DFT results

## gas-phase abstraction Ru(C6H6)(chd) + Br → Ru(cyclo[CH2CHCHCHCHCH])(C6H6) + HBr, chd: 1,3-cyclohexadiene
r2SCAN-D4//ωB97X-D3(BJ) results
remark: the same calculation in ωB97M-V missed its lab check on transition metals' reaction enthalpies
298 K reaction enthalpy: -21.1 kJ/mol

## gas-phase abstraction Rh(EtCp)(chd) + Br → Rh(cyclo[C(CHCH3)CHCHCHCH])(chd) + HBr, chd: 1,3-cyclohexadiene
PW6B95-D3(BJ)//ωB97X-D3(BJ) results
remark: the same calculation in ωB97M-V missed its lab check on transition metals' reaction enthalpies
298 K reaction enthalpy: 0.3 kJ/mol